With HSE06 on r²SCAN geometries, we obtain for an H atom (neighbours Ga at 1.54 Å (which has 3 O); nearest O at 2.60 and 2.72 Å; H at 2.24 Å) at an O vacancy holding two H (charge 0; as two H on metals; the missing O was bonded to 2 In and 1 Ga; nearest metals In at 2.0 Å, Ga at 2.0 Å, In at 2.9 Å, Ga at 3.6 Å and Ga at 3.9 Å) in a-InGaZnO4 (remark: such values missed their lab check, which had only other elements; a learned potential made the glass; includes a lasting rearrangement of the glass) a ²H C_Q of 0.082 MHz and an asymmetry parameter η of the electric field gradient tensor of 0.11.